B3LYP-D4/C-PCM predicts that the fifth transition state in the aqueous cleavage of the Ta-O bond of TaO(OH)2-OTaO(OH)2 (a cluster model of Ta2O5) by HF2⁻ (3 further explicit waters, etchant at 1 mol/L, a path on which the metal first binds the new group; at this point: Ta-O breaks) has a Ta-O distance (bond to the leaving group) of 3.313 Å and a magnitude of the imaginary frequency of 39 cm-1.
r2SCAN meta-GGA predicts that Si diffusion by exchange with a vacancy in TaB2 (space group #191) (substitutional on the Ta site, paired with V_Ta) has a Bader charge of Si (at the transition state) of 1.04 e, a magnetic moment of Si (at the transition state) of 0 μB, a relaxation volume (at the transition state) of 2.5 Å³, a shortest Si-B distance (at the transition state) of 2.11 Å and a shortest Si-Ta distance (at the transition state) of 2.44 Å.
r2SCAN meta-GGA predicts that an In atom (bonded to 6 O at 2.10 to 2.41 Å) in amorphous indium gallium zinc oxide with an atomic ratio of In:Ga:Zn = 1:2:1 (no defects, quench #5) (remark: such values missed their lab check, which had only other elements; a learned potential made the glass) has a quadrupole coupling C_Q of ¹¹⁵In of -235 MHz and a field-gradient asymmetry η of 0.09.
harmonic transition-state theory on optB88-vdW//rev-vdW-DF2 gives hydrogen transfer from adsorbed CH2OH to the N-terminated ε-TaN(10-11) surface to form adsorbed HCHO (remark: the same calculation in rev-vdW-DF2 missed its lab check on barriers) a log10 of the forward rate constant in s⁻¹ (200 °C) of 9.5, a log10 of the forward rate constant in s⁻¹ (300 °C) of 10.0, a log10 of the forward rate constant in s⁻¹ (400 °C) of 10.4 and a log10 of the backward rate constant in s⁻¹ (300 °C, per site at unit coverages) of -6.7.
r2SCAN meta-GGA gives an O atom (bonded to 2 In and 2 Zn; 3.81 Å from the defect) (the higher in coupling of 2 such) at interstitial H (charge -1; as a hydroxyl; nearest metals In at 2.6 Å, In at 2.7 Å, In at 3.2 Å, In at 3.2 Å and In at 3.4 Å) in amorphous indium-zinc oxide (1:1 In:Zn) (remark: such values missed their lab check; a learned potential made the glass; it may ionize in a larger cell; metals trap two of the electrons, and in HSE06 such forms are almost never as stable as charge +1) a quadrupole coupling C_Q of ¹⁷O of 3.02 MHz and a field-gradient asymmetry η of 0.73.
r2SCAN ΔSCF on r2SCAN+rVV10 geometries gives a surface O atom (bonded to 2 Al, and to In of the adsorbate; 2.2 Å below the adsorbate-free surface's top heavy atom) beside the adsorbed product of the step O-H* + InMe3 → O-InMe2* + CH4 on amorphous Al2O3 with 7.2 OH per nm² (coverage 0.90 per nm²) (remark: its lab check passed, but had no case like this; one small patch, and a learned potential made the glass; the surface is metastable, as it has a lower form; the product may have lower forms) a core-level O 1s binding energy (from the vacuum level of the adsorbate-free surface, calibrated to one measured line) of 536.05 eV, a core-level O 1s binding-energy shift (relative to the substrate's own line) of 0.02 eV, an initial-state part of the O 1s shift (relative to the substrate's own line) of 0.34 eV and a final-state (screening) part of the O 1s shift (relative to the substrate's own line) of -0.32 eV.
rev-vdW-DF2 predicts that Ta(CH3)3Cl2* dissociation to Ta(CH3)2Cl2* and CH3* on the Si-terminated TaSi2(10-12) surface at a precoverage of 7.9 Cl nm⁻² (surface cell area 1.53 nm²) (remark: this method missed its lab check on clean surfaces' barriers; the surface itself rearranges; counts from the reactant's rearranged layer; the top may be too high, as its layer is in a higher form than the reactant's; may include a further rebuilding of the surface; DFT didn't follow the whole path) has an energy of the transition state relative to the gas-phase reactant of 0.49 eV.
rev-vdW-DF2 on r2SCAN+rVV10 geometries predicts that Cd/1H-WSe2 free-standing monolayer with a four-Se vacancy cluster made of two adjacent empty columns (one Cd atom) (remark: the same calculation in r2SCAN+rVV10 missed its lab check) has a binding energy (at its deepest site, against the free atom, positive if bound) of 0.34 eV, an energy relative to the free atom (at the transition state for passing through) of 0.47 eV, an energy relative to an adatom on the pristine sheet (at its deepest site) of -0.18 eV and an energy relative to an adatom on the pristine sheet (at the transition state for passing through) of 0.63 eV.
r2SCAN+rVV10 predicts that the reaction Al* + F* + HI(g) → AlI* + HF(g) at a top Al atom (originally bonded to 6 F) on 6-fold site of α-AlF3(01-12) (1.92 nm² surface cell) (remark: not checked against measurements) has a reaction energy of the ligand's uptake of 0.51 eV.
r2SCAN+rVV10 gives an unsupported 6-cation-layer ZrO2 (110) slab cleaved from the tetragonal P42/nmc phase (top and bottom surfaces each with 1 HCl added per 26 Å², Miller indices of the 3.6 × 3.6 × 5.2 Å cell) (remark: not checked against measurements; it may have no barrier to the lower form; sensitive to the arrangement of H; only metastable) a mean bond length of Cl bound to 2 cations (at the face with the higher vacuum level) of 2.70 Å, a mean Bader charge of Cl bound to 2 cations (at the face with the higher vacuum level) of -0.70 e, a mean bond length of O bound to 2 cations (at the face with the higher vacuum level) of 1.98 Å, a mean Bader charge of O bound to 2 cations (at the face with the higher vacuum level) of -1.20 e, a mean bond length of O bound to 4 cations (at the face with the higher vacuum level) of 2.27 Å and a mean Bader charge of O bound to 4 cations (at the face with the higher vacuum level) of -1.38 e.
rev-vdW-DF2 gives the reaction Pt(CH3)2(CO)2* → Pt(CH3)2(CO)* + CO* on Si-terminated PtSi(011) (axes b < a < c) precovered with 3.8 N(CH3)2 per nm² (1.58 nm² cell) (remark: this method missed its lab check on clean surfaces' barriers) an activation barrier from the adsorbed reactant of 0.50 eV, an energy of the transition state relative to the gas-phase reactant of -0.23 eV and an energy of the transition state less that on the clean surface, both relative to the gas of 0.59 eV.
r2SCAN+rVV10 predicts that the Rh(100) surface carrying 13.9 adsorbed sulfur atoms per nm², with no termination before adsorption (1.15 nm² surface cell) (remark: a rebuilt layer, which a real surface needn't reach; from a provisional projection; its electronic state is in doubt; r2SCAN+rVV10's magnetism here may be an artefact) has a mean ICOHP of the intact back bonds to Rh before the modification (surface Rh bonded to 2 S of the added atoms) of -1.18 eV and a mean ICOHP of the intact back bonds to Rh after the modification (surface Rh bonded to 2 S of the added atoms) of -1.10 eV.
rev-vdW-DF2//r2SCAN+rVV10 predicts that a neutral Si atom on As's site in clean GaAs (110) (1.35 nm² surface cell) (remark: r2SCAN+rVV10 missed its lab check) has a segregation energy from the sixth atomic layer to the top atomic layer (negative if favourable) of 0.34 eV, a segregation energy from the sixth atomic layer to the second atomic layer (negative if favourable) of 0.01 eV, a segregation energy from the sixth atomic layer to the third atomic layer (negative if favourable) of 0.03 eV and a segregation energy from the sixth atomic layer to the fourth atomic layer (negative if favourable) of -0.01 eV.
DD-RSH-CAM predicts that a Cr_{Mg} center in MgZn7Se8 (space group #216) (ordered phase of the alloy) (remark: this method missed its lab check on levels) has an emission width at 300 K (electron capture at charge +1) of 0.36 eV.
ωB97X-V predicts that an intermediate of the gas-phase insertion Ru(CH3)Cp(CO)2 + SiF2 → Ru(SiF2CH3)Cp(CO)2 (singlet state, old and new bonds both present) has a Ru-C distance (bond that the reaction breaks) of 2.56 Å, a Ru-C Mayer bond order (bond that the reaction breaks) of 0.23, a Ru-Si distance (bond that the reaction forms) of 2.28 Å, a Ru-Si Mayer bond order (bond that the reaction forms) of 1.01, a Si-C distance (bond that the reaction forms) of 1.91 Å and a Si-C Mayer bond order (bond that the reaction forms) of 0.94.
r2SCAN+rVV10 gives one Ar atom in non-crystalline Na2Si2O5 (remark: not checked against measurements; a learned potential made the glass) a barrier to permeation (highest point of the easiest path through the glass, relative to the free gas, median over 5 cells) of 1.65 eV, a barrier to permeation with zero-point energy (highest point of the easiest path through the glass, relative to the free gas, median over 5 cells) of 1.68 eV, a barrier to diffusion (highest point of the easiest path through the glass, relative to the lowest site, median over 5 cells) of 1.58 eV and a barrier to diffusion with zero-point energy (highest point of the easiest path through the glass, relative to the lowest site, median over 5 cells) of 1.58 eV.